Computed values

We ran DFT (r2SCAN) on the (001) surface plane of V-W-Mo compound VW4Mo4 in Fmmm and found that its E_vac − EF is 4.6 eV.